Q: What does DFT (LDA) give for Sn₅Ge₇ (P2, #3)?
A: The density of electronic states g(E) within roughly 0.4 eV on either side of the Fermi level is 0.092 states/eV per atom.

Q: What does DFT-PBEsol give for Cd at the Ga position (5-fold site) in PuGa₆ (P4/nbm, #125) (1 of 24 replaced) (remark: not the ground state)?
A: The density of electronic states g(E) within roughly 0.4 eV on either side of the Fermi level is 1.210 states/eV per atom, the degree of spin polarisation around E_F is 72.17 % and the largest on-site spin moment is 5.028 μ_B.

Task: estimate the WC result for the (11-20) surface of HgMgTe2 (R3m) (6.9 Å film).
Answer: ionization energy 5.29 eV

Q: What does N12-SX give for the (110) surface of TiRhAs (F-43m, #216) (film thickness 4.1 Å)?
A: The calculated minimum direct energy gap is 1.095 eV.

Task: estimate the HISS result for the (100) surface of CoPd₃Ni₄ (I4/mmm, #139) (film thickness 5.5 Å).
Answer: calculated band gap 0.00 eV

Q: What does DFT-PBEsol give for Zn2TeSe (Pmc21)?
A: The electron effective mass is 0.09 m0.

Task: estimate the DFT (r2SCAN) result for BaCaZnS₃ (Cmcm, #63).
Answer: a-axis lattice constant 4.081 Å, lattice constant b 13.66 Å and c lattice constant 10.61 Å

Task: estimate the DFT-PBEsol result for Sn at the Ga position in MnCu₆Ga (Amm2, #38) (1 of 4 replaced).
Answer: a-axis lattice constant 4.236 Å, lattice constant b 5.136 Å, c lattice constant 8.956 Å, mean dopant-site bond length (CN = 12) 2.648 Å and change in average atomic volume 1.889 %

Q: What does DFT-PBEsol give for the (11-20) surface of HgZn₂Te₃ (P3m1, #156) (film thickness 6.6 Å)?
A: The electron affinity (EA) is 3.74 eV.

Task: estimate the hybrid DFT (HSE06) result for YZn2Ga2 (I4/mmm).
Answer: calculated band gap 0.00 eV

Task: estimate the DFT-PBEsol result for Co₆Ga₅Al (Cmmm, #65).
Answer: density of electronic states g(E) within roughly 0.4 eV on either side of the Fermi level 0.603 states/eV per atom, Voigt–Reuss–Hill shear modulus 82.31 GPa, Hill-averaged Young's modulus 217.2 GPa, ν (Hill average) 0.319, aggregate compressional wave velocity V_P 5.923 km s⁻¹ and v_t (polycrystal) 3.051 km s⁻¹

Task: estimate the HISS result for the (100) surface of CdHg₂SSe₂ (Cmc2₁, #36) (film thickness 12.8 Å).
Answer: calculated minimum direct energy gap 1.858 eV

Task: estimate the DD-r2SCANH result for Cd at the Al position (site 2 of 4) in ScIn₃Al₄N₈ (P3m1, #156) (25% Cd doping) (remark: doubtful).
Answer: total spin moment m_s of the cell 0.359 μ_B and largest on-site spin moment 0.206 μ_B

Q: What does DFT-PBEsol give for the (001) surface of Ba2TaN3 (C2/c) (13.2 Å film)?
A: The ionization energy is 3.69 eV.

Q: What does r2SCAN+D4 give for Ga substituting for Si in Hg2SiTe4 (I-4) (1 in 5)?
A: The energy of substitution is -0.17 eV.

Q: What does DFT (r2SCAN) give for the (10-11) surface of 9R copper (film thickness 10.8 Å)?
A: The work function is 4.74 eV.
Measurements on Cu (Fm-3m) find a work function of 4.4 eV (clean surface).

Q: What does rVV10 give for CaPb₂Br₆ (C2/m, #12)?
A: The atomic volume is 33.9 Å³ per atom.

Q: What does DFT (r2SCAN) give for a neutral In vacancy (site 2 of 2) in ordered In₀.₇₅Ga₀.₂₅N (P-4m2, #115) (32-atom supercell)?
A: The average outward breathing displacement of the defect's nearest neighbours is 0.217 Å and the maximum change in position of a host atom is 0.219 Å.

Task: estimate the DFT (r2SCAN) result for Au at the Mo position in Zn₂Mo₃O₈ (P6₃mc, #186) (1 of 6 replaced) (remark: doubtful: this method may have relaxed the cell to another structure than the given one).
Answer: a-axis lattice constant 5.956 Å, c lattice constant 9.937 Å and mean dopant-site bond length (CN = 6) 2.219 Å

Task: estimate the MACE-MPA-0+D3(BJ) (machine-learned potential) result for Ir₄Sb₄Te₃S (R3, #146).
Answer: formation energy -0.46 eV per atom

Task: estimate the DFT (r2SCAN) result for As at the S position in HgCdSTe (R3m, #160) (1 of 7 replaced) (remark: doubtful).
Answer: energy of substitution 1.16 eV

Task: estimate the DFT (r2SCAN) result for Ag at the Pd position in TaPd₂ (Immm, #71) (1 of 18 replaced).
Answer: energy of substitution 1.16 eV

Q: What does optB86b-vdW give for PbCd₃Se₄ (Pm, #6) (remark: doubtful: it includes the strain energy of another functional's geometry)?
A: The formation energy is -0.47 eV per atom.

Task: estimate the DFT (r2SCAN) result for As at the S position (site 2 of 3) in ordered CdS₀.₇₅Te₀.₂₅ (R3m, #160) (1 of 12 replaced) (remark: doubtful: the moment doesn't fit the electron count, so bands are partly filled on this k-mesh).
Answer: total spin moment m_s of the cell 0.556 μ_B and largest on-site spin moment 0.071 μ_B

Q: What does rVV10 give for a neutral Cu interstitial in Mo₂SSeTe₂ (Pm, #6) (36-atom supercell, elemental reference states)?
A: The ΔE_f is 1.30 eV.

Q: What does hybrid DFT (HSE06) give for the (100) surface of Nb6WPd (I4/mmm) (9.2 Å film)?
A: The density of electronic states g(E) within roughly 0.2 eV on either side of the Fermi level is 0.853 states/eV per atom.

Q: What does SevenNet-0 (machine-learned potential) give for Al at the Co position in Mn₂CoB₂ (Cmmm, #65) (1 of 6 replaced)?
A: The energy of substitution is -1.43 eV.

Q: What does r2SCAN+rVV10 give for Ni substituting for Pt in RuPt (P4/nmm) (1 in 16)?
A: The density of electronic states g(E) within roughly 0.4 eV on either side of the Fermi level is 0.886 states/eV per atom.

Task: estimate the DFT-PBEsol result for the (11-20) surface of SnGe₄S₄Te (R3m, #160) (film thickness 5.8 Å).
Answer: ionization energy 4.72 eV

Task: estimate the hybrid DFT (HSE06) result for the (100) surface of BaMgBi₂ (P4/nmm, #129) (film thickness 4.7 Å).
Answer: calculated minimum direct energy gap 0.708 eV

Q: What does DFT (r2SCAN) give for Co at the Ni position in Zr₅NiSb₃ (P6₃/mcm, #193) (1 of 4 replaced)?
A: The density of electronic states g(E) within roughly 0.4 eV on either side of the Fermi level is 0.636 states/eV per atom.

Task: estimate the DFT-PBEsol result for MgCdZn₂S₄ (I-42m, #121).
Answer: calculated band gap 2.00 eV